Calculated properties

Q: What does r2SCAN on HSE06 geometries give for a complex of a N-for-O substitution and an As-for-Si substitution (NO–AsSi) in α-quartz silicon(IV) oxide (charge +1, spin 1/2, about C1 symmetry, nucleus: O with 1 Si at 1.67 Å and 1 As at 1.68 Å, 2.78 Å from the atom with the most spin) (remark: in a test radical the isotropic part was over 25% off the all-electron value)?
A: The isotropic ¹⁷O hyperfine coupling a is -1.93 MHz and the axial ¹⁷O hyperfine coupling b (A∥ = a + 2b) is -4.61 MHz.